Computed values

## (100)-oriented Sr8Ca surface [I4/mmm], 12.4 Å thick film
hybrid DFT (HSE06) results
calculated VBM–CBM gap: 0.0 eV

## (001)-oriented Pd2AsSe surface [P2_1/c], 14.2 Å thick film
hybrid DFT (HSE06) results
work function Φ: 5.1 eV

## (11-20)-oriented La2PtAl surface [R3m], 9.1 Å thick film
HSE12 results
D(E) averaged from about 0.2 eV below to about 0.2 eV above EF: 0.602 states/eV per atom

## Nb2S3 [C2/m]
DFT (LDA) results
remark: doubtful: it includes the strain energy of another functional's geometry
formation enthalpy: -1.3 eV atom⁻¹

## delafossite LaCuO2 [R-3m], As substituting for Cu, 1 in 8
B3LYP results
remark: doubtful
calculated largest spacing between adjacent energy levels near the Fermi level: 1.859 eV

## Pb8Sn4S9BrSe2 [Cm], close pair
hybrid DFT (HSE06) results
remark: doubtful: it includes the strain energy of another functional's geometry
defect pairing energy (negative when pairing is favourable): 0.103 eV

## (111)-oriented cobalt metal surface [Fm-3m], 8.0 Å thick film
hybrid DFT (HSE06) results
D(E) averaged from about 0.2 eV below to about 0.2 eV above EF: 0.180 states/eV per atom
DOS spin polarization near EF: 25.53 %
largest local magnetic moment (spin contribution): 2.074 Bohr magnetons

## yttrium oxide chloride [R-3m], F atom occupying an O lattice site, 1 in every 8 substituted
DD-RSH-CAM results
calculated largest spacing between adjacent energy levels near the Fermi level: 4.894 eV
calculated highest occupied to lowest unoccupied eigenvalue gap: 2.697 eV
net magnetic moment of the simulation cell (spin only): 1 Bohr magnetons
largest local magnetic moment (spin contribution): 0.104 Bohr magnetons